Calculations on hexagonal-diamond Ge (started as lonsdaleite) with r2SCAN-L yield a calculated bandgap of 0.00 eV.
With GW (G0W0 from r2SCAN), we obtain for Mg2GeZnO4 (#25) (on the lattice of Mg2SnZnO4) a calculated lowest direct bandgap of 3.448 eV.
Calculations on Y2TaNbSi2 (P-4m2) with PET-OMat-S (machine-learned potential) yield a lowest optical-branch frequency at the BZ center (negative for an imaginary mode) of 121.9 cm^-1.
Calculations on Sc2IrCu (Fm-3m) with PBEsol yield an elastic stiffness c44 of 65.78 GPa, a ν (Hill average) of 0.341, an aggregate compressional wave velocity VP of 4.819 km/s, a S-wave velocity of the polycrystalline material of 2.367 km/s and a Debye temperature (elastic) of 311.7 K.
With r2SCAN, we obtain for InCu2AgSe4 (#121) an average volume per atom of 23.7 Å³/atom.
Calculations on ZrTaNb2N4 (P4mm) with HSE06 yield a D(E) averaged from about 0.2 eV below to about 0.2 eV above EF of 0.346 states/eV per atom.
With PBEsol+D3(BJ), we obtain for Si2Se3S (#5) (remark: doubtful) a hole effective mass (harmonic mean over directions) of 0.809 m_e.
With PET-OMAD-S (machine-learned potential), we obtain for Zr5HfAs8 (#82) a G_VRH of 61.11 GPa, a VRH-averaged elastic modulus E of 157.1 GPa, a frequency of the highest optical mode at Γ in the computed cell of 216.1 cm^-1, an E_mix (ref. Hf3As4 and Zr3As4, both I-43d) of 0.223 meV atom⁻¹, a ν (Hill average) of 0.285 and an aggregate compressional wave velocity VP of 5.117 km/s.
Calculations on Ca4GeAs (P4/mmm) with LDA yield a D(E) averaged from about 0.2 eV below to about 0.2 eV above EF of 0.513 states/eV per atom.
With LDA, we obtain for NaLaTe2 (R-3m) a conduction-band effective mass of 0.39 m_e.
Calculations on AgTi2As3 (P-4m2) with LDA yield a calculated bandgap of 0.00 eV.
Calculations on Al2Bi2BaO7 (#155) (+0.75% biaxial strain in the (0001) plane) with AM05 yield a calculated bandgap of 3.20 eV.